{"formula": "Li2GeSe3", "sg": "Imm2, #44", "xc": "PBEsol+D3", "lowest ω_opt(Γ) (< 0 if imaginary) [cm⁻¹]": 33.92}
{"formula": "ZnPtBa", "sg": "P63/mmc, #194", "xc": "HSE12", "volume per atom [Å³ per atom]": 26}